When cubic Na₂LiVH₆ in Fm3̄m is calculated with DFT (PBEsol), the E_f is -0.13 eV atom⁻¹. We ran DFT (PBEsol) on cubic LuAu₂Sn in Fm3̄m and found that its E_f is -0.66 eV atom⁻¹. When monoclinic Ag₃AuCd₂Ge₂S₄Se₄ in C2 is calculated with DFT (PBEsol), the E_f is -0.27 eV atom⁻¹. We ran DFT (PBEsol) on VW3 in Immm and found that its E_f is -0.08 eV atom⁻¹. When monoclinic Li₂Ga₂S₃Te in C2 is calculated with PBEsol+D3(BJ), the E_f is -0.96 eV atom⁻¹. When rhombohedral CaAu₄Sb₂ in R3̄m is calculated with BEEF-vdW (remark: doubtful: it includes the strain energy of another functional's geometry), the E_f is -0.27 eV atom⁻¹. We ran r2SCAN meta-GGA on cubic TmIn₃ in Pm3̄m and found that its E_f is -0.46 eV atom⁻¹. We ran N12 on orthorhombic GeSb in Pmna and found that its E_f is 0.16 eV atom⁻¹. When orthorhombic MnSn₆ in Cmcm is calculated with PET-OMat-S (machine-learned potential), the E_f is 0.11 eV atom⁻¹. We ran DFT (PBEsol) on monoclinic Sr₃MoS₆ in P2₁/c and found that its E_f is -1.32 eV atom⁻¹. When tetragonal Hf₄SnBN₄ in I4/m is calculated with SCAN+rVV10, the E_f is -1.23 eV atom⁻¹. We ran DFT-LDA on orthorhombic Pb₂Bi₂S₇ in Imma (remark: doubtful: it includes the strain energy of another functional's geometry) and found that its E_f is -0.27 eV atom⁻¹. When BaAuO2 in Cmmm is calculated with MS2 (remark: doubtful: it includes the strain energy of another functional's geometry), the E_f is -1.47 eV atom⁻¹. When MgLaPd2 in R-3m is calculated with DFT (PBEsol), the E_f is -0.71 eV atom⁻¹. We ran DFT (PBEsol) on monoclinic Cu₄AgSn in C2/m and found that its E_f is 0.04 eV atom⁻¹. When triclinic SiSbTe₃ in P1 is calculated with r2SCAN+rVV10, the E_f is 0.01 eV atom⁻¹.